Computed values

r2SCAN run on amorphous indium zinc oxide with an atomic In:Zn ratio of 1:2, O atom (bonded to 2 In and 2 Zn; 2.72 Å from the defect) at interstitial H (charge -1; as H on metal; nearest metals In at 1.9 Å, Zn at 2.0 Å, In at 2.2 Å, In at 3.2 Å and In at 3.2 Å) (remark: such values missed their lab check; a learned potential made the glass; usually not the lowest form at this charge) finished: ¹⁷O NMR quadrupolar coupling parameter C_Q = 2.80 MHz, electric field gradient asymmetry parameter = 0.69
r2SCAN run on amorphous Ga2O3, O atom (bonded to 3 Ga at 1.83 to 1.94 Å), defect-free, quenched sample 6 (remark: such values missed their lab check; a learned potential made the glass) finished: ¹⁷O NMR quadrupolar coupling parameter C_Q = 5.61 MHz, electric field gradient asymmetry parameter = 0.25
HSE06 on r²SCAN geometries run on amorphous multicomponent oxide with In, Ga and Zn cations in a mole ratio of 1:1:2, O atom (bonded to 3 In and 1 Zn; 2.87 Å from the defect) at interstitial H (charge +1; as a hydroxyl; nearest metals Zn at 2.4 Å, In at 2.6 Å, In at 2.7 Å, Zn at 2.9 Å and Zn at 3.0 Å) (remark: such values missed their lab check; a learned potential made the glass) finished: ¹⁷O NMR quadrupolar coupling parameter C_Q = -2.39 MHz
r2SCAN run on amorphous indium zinc oxide with an atomic In:Zn ratio of 2:1, O atom (bonded to 1 In and 2 Zn; 3.73 Å from the defect) at an O vacancy holding one H (charge +1; as H on metal; the missing O was bonded to 4 In; nearest metals In at 2.1 Å, In at 2.2 Å, In at 2.4 Å, In at 2.8 Å and Zn at 3.7 Å) (remark: such values missed their lab check; a learned potential made the glass; the structure isn't a minimum in HSE06) finished: ¹⁷O NMR quadrupolar coupling parameter C_Q = 4.34 MHz, electric field gradient asymmetry parameter = 0.30
HSE06 on r²SCAN geometries run on amorphous gallium zinc oxide with an atomic Ga:Zn ratio of 2:1, O atom (bonded to 2 Ga and 1 Zn at 1.81 to 2.01 Å), undefected host, quenched structure no. 3 (remark: such values missed their lab check; a learned potential made the glass) finished: ¹⁷O NMR quadrupolar coupling parameter C_Q = 5.73 MHz
LAK on r²SCAN geometries run on amorphous gallium zinc oxide with an atomic Ga:Zn ratio of 1:5, O atom (bonded to 1 Ga and 3 Zn; 3.36 Å from the defect) (the higher in coupling of 2 such) at an O vacancy (charge +2; the missing O was bonded to 2 Ga and 1 Zn; nearest metals Ga at 1.9 Å, Zn at 2.2 Å, Zn at 3.3 Å, Zn at 3.5 Å and Zn at 3.5 Å) (remark: such values missed their lab check; a learned potential made the glass; includes a lasting rearrangement of the glass) finished: ¹⁷O NMR quadrupolar coupling parameter C_Q = 2.20 MHz
r2SCAN run on amorphous indium gallium oxide with an atomic In:Ga ratio of 1:1, O atom (bonded to 2 In and 1 Ga; 1.90 Å from the defect) at interstitial H (charge -1; as a hydroxyl; nearest metals Ga at 2.4 Å, In at 2.5 Å, In at 2.6 Å, Ga at 3.1 Å and In at 3.2 Å) (remark: such values missed their lab check; a learned potential made the glass; metals trap two of the electrons, and in HSE06 such forms are almost never as stable as charge +1; includes a lasting rearrangement of the glass; the sign means little, as η is near 1) finished: ¹⁷O NMR quadrupolar coupling parameter C_Q = 3.67 MHz, electric field gradient asymmetry parameter = 0.94
r2SCAN run on amorphous indium gallium oxide with an atomic In:Ga ratio of 1:2, O atom (bonded to 1 In and 2 Ga; 3.34 Å from the defect) at an O vacancy (charge +2; the missing O was bonded to 2 Ga; nearest metals Ga at 1.9 Å, Ga at 2.7 Å, Ga at 2.8 Å, In at 2.8 Å and Ga at 3.1 Å) (remark: such values missed their lab check; a learned potential made the glass; the sign means little, as η is near 1) finished: ¹⁷O NMR quadrupolar coupling parameter C_Q = 4.07 MHz, electric field gradient asymmetry parameter = 0.98